Calculated properties

Ba₂CaC₆O₆N₆ in No. 148 was studied in r²SCAN shifted to the HSE06 gap, where its direct absorption edge (α = 1 μm⁻¹) equals 6.06 eV, its calculated E_onset − E_g equals 0.03 eV, its direct absorption edge (α = 10 μm⁻¹) equals 6.10 eV, its direct-transition absorption coefficient α(589 nm) equals 0.00 per μm and its theoretical maximum power conversion efficiency of a 0.5 μm thick solar cell from direct absorption equals 0.0 %.